DFT results

Within r2SCAN+rVV10, cinnabar-type mercuric selenide (space group #154) is found to have a D_calc of 8.89 g cm⁻³, a formation energy with respect to competing phases of -157 meV per atom and an E_coh per atom of 1.98 eV atom⁻¹. In the lab, HgSe (F-43m) shows a cohesive energy of 344 kJ/mol (heats of formation). In the lab, HgSe (sphalerite, F-43m) shows a density of 8.239 g/cm³ (298 K, X-ray density).

Within r2SCAN meta-GGA, La2CF (space group P-3m1) is found to have a D_calc of 5.75 g cm⁻³, a formation energy with respect to competing phases of 24 meV per atom, an E_coh per atom of 5.74 eV atom⁻¹ and a N(EF) of 0.42 per eV per atom.